Simulation summary

When Sr5CaS6 [C2/m, No. 12] is calculated with GW (G₀W₀@r2SCAN), the calculated bandgap energy is 4.38 eV.
When CuInGaO4 [R3m, No. 160] is calculated with r2SCAN+U, the VBM offset between the two spin channels is 0.56 eV and the conduction band edge splitting ΔE_c between spin channels is 0.04 eV.
We ran hybrid DFT (HSE06) on C28H18N6O10Zn2 [P-1, No. 2] and found that its calculated minimum direct band gap is 3.24 eV and its calculated energy gap including spin-orbit interaction is 3.24 eV.
When MgPd3B [Cc, No. 9] is calculated with DFT (r2SCAN), the mean imaginary part of the interband dielectric function from 800 to 2500 nm is 36.
When Rb3HIBr [C2/m, No. 12] is calculated with r2SCAN+rVV10, the occupation n_4p per Rb atom is 6.0, the VBM-referenced center of mass of the occupied Rb 4p partial DOS is -11.23 eV, the occupation n_1s per H atom is 1.6, the VBM-referenced center of mass of the occupied H 1s partial DOS is -0.44 eV, the occupation n_5p per I atom is 5.7 and the VBM-referenced center of mass of the occupied I 5p partial DOS is -2.45 eV.
We ran DFT (r2SCAN) on SmLuS3 [Cmcm, No. 63] and found that its ⟨q_Bader⟩(Sm) is 1.97 e, its ⟨q_Bader⟩(Lu) is 1.99 e and its ⟨q_Bader⟩(S) is -1.32 e.
We ran r2SCAN+rVV10 shifted to the HSE06 gap on Pr2USe5 [Pnma, No. 62] and found that its refractive index in the long-wavelength limit is 2.88, its electronic part of the relative permittivity (ε_el) is 8.30, its refractive index at 589 nm is 3.26, its double refraction at long wavelengths is 0.164, its birefringence (λ = 589 nm) is 0.451 and its E_onset (direct absorption, α = 1/μm) is 1.48 eV.
We ran DFT (r2SCAN) on Ca2Rh4ZnGe3 [P-4m2] and found that its occupation n_4d per Rh atom is 8.6, its E_F-referenced center of mass of the occupied Rh 4d partial DOS is -2.74 eV, its occupation n_3d per Zn atom is 10, its E_F-referenced center of mass of the occupied Zn 3d partial DOS is -7.39 eV, its occupation n_4s per Ge atom is 1.5 and its E_F-referenced center of mass of the occupied Ge 4s partial DOS is -9.35 eV.
When Rb3PCl6 [P2_1/c, No. 14] is calculated with r2SCAN+rVV10, the occupation n_4p per Rb atom is 6.0, the VBM-referenced center of mass of the occupied Rb 4p partial DOS is -9.67 eV, the occupation n_3p per P atom is 2.3, the occupation n_3p per Cl atom is 5.5 and the VBM-referenced center of mass of the occupied Cl 3p partial DOS is -2.20 eV.
When ScIrGe [P-62m] is calculated with DFT (r2SCAN), the optical reflectivity R at 450 nm is 43 %, the optical reflectivity R at 550 nm is 41 %, the optical reflectivity R at 633 nm is 50 % and the optical reflectivity R at 650 nm is 52 %.
We ran DFT (r2SCAN) on YCoSn3 [Cmmm, No. 65] and found that its DOS at E_F is 0.55 per eV per atom.
When Y4Si3S12 [P2_1/c, No. 14] is calculated with DFT (r2SCAN), the occupation n_4d per Y atom is 1.6, the occupation n_3p per Si atom is 2.2, the occupation n_3p per S atom is 4.7 and the VBM-referenced center of mass of the occupied S 3p partial DOS is -2.24 eV.
We ran r2SCAN+rVV10 on C29H33BNO2P [P1] and found that its elastic tensor component C24 is -0.7 GPa, its elastic tensor component C25 is -1.7 GPa, its elastic tensor component C26 is 0.7 GPa, its elastic tensor component C34 is -0.7 GPa, its elastic tensor component C35 is -1.4 GPa and its elastic tensor component C36 is -0.8 GPa.
We ran DFT (r2SCAN) on PdCuAu [I4mm] and found that its CIELAB lightness is 82, its CIELAB a* (+ red, − green) is 0.00, its b* (CIELAB color) is 5 and its CIE 1976 a,b chroma is 5.
When Zr3IrPt2Al3 [P-62m, No. 189] is calculated with DFT (r2SCAN), the unscreened free-electron (Drude) plasma energy is 3.11 eV, the minimum Drude plasma frequency over polarization directions is 2.43 eV, the lowest plasmon excitation energy is 16.97 eV, the percentage of solar radiation absorbed by an opaque slab is 44 %, the T_vis of a 10 nm film is 25 % and the hyperbolic bandwidth is 0.00 eV.
When NpOCl4 [I4/m, No. 87] is calculated with r2SCAN+rVV10, the spacing between the uppermost valence band and the next one of like spin is 0.05 eV.
We ran DFT (r2SCAN) on CsAgTiF6 [P312, No. 149] and found that its average volume per atom is 20.6 Å^3/atom.
When SrMgZrPt2 [I-4m2, No. 119] is calculated with DFT (r2SCAN), the ε_2^inter(3 eV) is 12 and the ε_2^inter(5 eV) is 8.7.
We ran DFT (r2SCAN) on TiNb6V [Cmmm] and found that its mean atoms-in-molecules (AIM) basin volume for Ti is 12.1 Å3, its mean atoms-in-molecules (AIM) basin volume for Nb is 18.9 Å3 and its mean atoms-in-molecules (AIM) basin volume for V is 14.5 Å3.
We ran DFT (r2SCAN) on Ca2MgAuN [P4/mmm] and found that its Drude plasma frequency is 4.01 eV, its v_F,rms is 5.16 ×10⁵ m/s, its interconnect figure of merit ρλ is 17.5 ×10⁻¹⁶ Ω m², its lowest plasma frequency ω_p is 3.44 eV, its maximum plasma energy ħω_p is 4.27 eV and its product of bulk resistivity and mean free path (ρ_0λ) along the optimal axis is 15.6 ×10⁻¹⁶ Ω m².
We ran DFT (r2SCAN) on AgAu6Zn3 [P2_1/m, No. 11] and found that its Fermi-level DOS projected onto Ag 4d orbitals (per eV per Ag atom) is 0.043, its Fermi-level DOS projected onto Au 5d orbitals (per eV per Au atom) is 0.072 and its Fermi-level DOS projected onto Zn 3d orbitals (per eV per Zn atom) is 0.006.
We ran DFT (r2SCAN) on Na2MnCr2Se6 [C2/m, No. 12] and found that its occupation n_3d per Mn atom is 5.3, its VBM-referenced center of mass of the occupied Mn 3d partial DOS is -3.63 eV, its occupation n_3d per Cr atom is 4.7, its VBM-referenced center of mass of the occupied Cr 3d partial DOS is -2.22 eV, its occupation n_4p per Se atom is 4.7 and its VBM-referenced center of mass of the occupied Se 4p partial DOS is -2.82 eV.
When Mn3ZnC [Pm-3m, No. 221] is calculated with DFT (r2SCAN), the optical absorption per unit volume of a small spherical particle in water between 400 and 700 nm is 16 μm²/μm³ and the optical absorption per unit volume of a small spherical particle in water between 700 and 1350 nm is 6.0 μm²/μm³.
When ErHg2 [P6/mmm, No. 191] is calculated with DFT (r2SCAN) (remark: metallic, and in good metals electrons carry most of the heat), the K/μ is 2.29, the compressional wave velocity is 3.00 km s⁻¹, the sound velocity v_T (shear mode) is 1.58 km s⁻¹, the average acoustic velocity is 1.76 km s⁻¹, the Debye characteristic temperature is 184 K and the minimal lattice thermal conductivity (k_min) is 0.42 W/(m K).
When Li2BaTcCl8 [P-1, No. 2] is calculated with r2SCAN+rVV10, the shortest Li–Cl distance is 2.32 Å, the shortest Tc–Cl distance is 2.34 Å and the shortest Ba–Cl distance is 3.10 Å.
Measurements on B (β-rhombohedral, R-3m) find a band gap of 1.5 eV (approximate). When alpha-boron [R-3m, No. 166] is calculated with GW (G₀W₀@r2SCAN), the calculated bandgap energy is 2.14 eV.
We ran DFT (r2SCAN) on GdCmV2O8 [I-4m2] and found that its mean atoms-in-molecules (AIM) basin volume for Gd is 14.1 Å3, its average Bader volume of Cm is 16.3 Å3, its mean atoms-in-molecules (AIM) basin volume for V is 7.5 Å3 and its mean atoms-in-molecules (AIM) basin volume for O is 15.3 Å3.
We ran DFT (r2SCAN) on La3AuGe2 [Pnma, No. 62] and found that its shortest Au–Ge distance is 2.70 Å and its shortest La–Au distance is 3.11 Å.
When La2PtGe [P2_1/m, No. 11] is calculated with DFT (r2SCAN), the ρλ along the worst axis is 99.0 ×10⁻¹⁶ Ω m².
When Y2ScPt3Si4 [P-4m2] is calculated with DFT (r2SCAN), the elastic shear modulus is 52.1 GPa, the elastic modulus is 139 GPa, the Poisson's ratio (μ) is 0.34, the density is 8.48 g/cm³, the bulk modulus −V(∂P/∂V) is 140 GPa and the Ranganathan–Ostoja-Starzewski anisotropy index is 0.14.
We ran DFT (r2SCAN) on ZnIn4 [I4/m] and found that its DOS at E_F is 0.41 per eV per atom.
We ran DFT (r2SCAN) on V5RhPd4 [P4/mmm, No. 123] and found that its ρλ along the worst axis is 18.4 ×10⁻¹⁶ Ω m².